DFT results

Calculations on tetragonal Mn6AgZnCN [P4/mmm] (superlattice with a 2 + 2 repeat) with PBEsol yield a volume of 11.0 Å3/atom.
With PBE, we obtain for FeCoB2 [Pmma] (1 + 1 superlattice) a volume of 7.9 Å3/atom.
With PBE, we obtain for Sn2TeSe [P4/mmm] a volume of 30.3 Å3/atom.
Calculations on trigonal ordered PbS0.5Se0.5 [P3m1] with PBEsol yield a volume of 27.5 Å3/atom.